Computed values

crystal  system  functional  remark  result
Rh(C2H4)2(acetylacetonate) adsorbed on the Rh(111) surface pre-covered by 11.4 Al atoms per nm²  1.57 nm² cell, acac: acetylacetonate  r2SCAN+rVV10//rev-vdW-DF2  the same calculation in rev-vdW-DF2 missed its lab check on clean surfaces; the surface itself rearranges; it may split as it lands; the layer has a lower arrangement that the search missed; the search may have missed a lower arrangement of the layer; the slab's lower magnetic state isn't used  surface binding energy of the adsorbate, Eb (negative if bound) -5.28 eV
CH3* on Mo(110) at an EtCp precoverage of 2.3 nm⁻²  in-plane cell area 1.75 nm²  optB88-vdW//rev-vdW-DF2  the same calculation in rev-vdW-DF2 missed its lab check on clean surfaces  surface binding energy of the adsorbate, Eb (negative if bound) -2.40 eV
CH2NH adsorbed on Al-terminated D023-ZrAl3(110)  -  optB88-vdW//rev-vdW-DF2  the same calculation in rev-vdW-DF2 missed its lab check  surface binding energy of the adsorbate, Eb (negative if bound) -1.84 eV; E_f [CH4(g)/NH3(g)/H2(g) reference] 0.51 eV
CH3-precovered (6.5 nm⁻²), Si-terminated TaSi2(10-12) with adsorbed Si2Cl6  in-plane cell area 1.53 nm²  r2SCAN+rVV10//rev-vdW-DF2  the same calculation in rev-vdW-DF2 missed its lab check on clean surfaces; the surface itself rearranges  surface binding energy of the adsorbate, Eb (negative if bound) -0.56 eV; E_ads − E_ads(clean surface), positive if weaker -0.02 eV